Calculated properties

With DFT-r2SCAN, we obtain for the Y-Ag compound YAg2 (space group I4/mmm) a cell volume per atom of 21 Å³/atom.
With DFT-r2SCAN, we obtain for RhPd2Au (space group R-3m) a cell volume per atom of 15 Å³/atom.
Calculations on RbMnS2 (rubidium manganese sulfide) (space group Fddd) with r2SCAN+rVV10 yield a cell volume per atom of 26 Å³/atom.
With DFT-r2SCAN, we obtain for Mg2NiRhGe2 (magnesium nickel rhodium germanide) (space group Ibam) a cell volume per atom of 16 Å³/atom.